Simulation summary

Q: What does TASK give for interstitial O near the interfaces of SiO$_{2}$ on 4H-SiC(0001) and (000-1) (3.9 Å into the amorphous SiO2 from interface 2, the C face, (000-1), of 4H-SiC against SiO2, bonded to 2 Si at charge 0, bonded to 2 Si at charge -2) (remark: one site in one model; shallow levels aren't counted; includes a wider rearrangement of the stack; its rebonding leaves an atom further out short of a bond; the defect moves or rebonds away from this site; its depth differs with its charge)?
A: The charge state stable throughout the bandgap of 4H-SiC is -2 e.